DFT results

Formula & System & Functional & Average bond distance between Sn and the ligand's phenolic O [Å] & Mean bond length ⟨Sn–OH⟩ [Å] & Number of hydrogen bonds accepted from the solute by outer-shell water molecules & Number of H-bonds accepted from outer-shell waters \\
\hline
Sn(C6H4O2)(OH)⁻ (aq) & trigonal pyramidal, singlet, ligand bound by 2 phenolic O; ligand, in any protonation state: catecholate & B3LYP-D4/C-PCM with 12 explicit outer waters & 2.180 & 2.127 & 1 & 5 \\